DFT results

With GGA-PBEsol, we obtain for kesterite-type copper zinc tin sulfide (+3% uniaxial strain along [001], other dimensions held) (remark: doubtful: the gap is so narrow that the bands may be crossed or inverted) a calculated band gap Eg of 0.05 eV.
Calculations on Sc2ZnGeN4 (space group #82) with HSE yield a calculated lowest direct bandgap of 4.197 eV.
With r²SCAN, we obtain for MgLa2InN (space group #123) a ρ_calc of 5.954 g/cm³, an average nearest-neighbour interatomic distance of 2.619 Å, a length of lattice vector a of 5.167 Å, a cell parameter along the c axis of 4.502 Å and an average distance from the Mg site to its 2 nearest neighbors of 2.251 Å.
Calculations on In2GaAs2Sb (space group #156) (-0.8% uniaxial strain along [0001]) with GGA-PBEsol yield a volume of 28.3 Å³/atom.
With SevenNet-0 (machine-learned potential), we obtain for γ-MoNi3 (remark: without LO-TO splitting) a maximum zone-center phonon frequency (no LO-TO splitting) of 261 cm-1.
With vdW-DF, we obtain for Hf2SnS4Se2 (space group #164) (+3.6% shear strain between [0001] and [1-100]) a calculated lowest direct bandgap of 0.973 eV.
Calculations on TaFePtPd (space group #119) with PBEsol+DMFT yield a highest long-lived on-site d-electron moment in the paramagnetic (PM) phase of 1.919 μ_B, a largest unscreened (instantaneous) d-shell local moment of 2.368 μ_B and a m*/m_band of 3.642.
Calculations on C4F12P2 (space group #2) with PET-MAD-S 1.6+D3(BJ) (machine-learned potential) yield a softest optical mode frequency at q = 0 (negative if unstable) of 29.76 cm-1.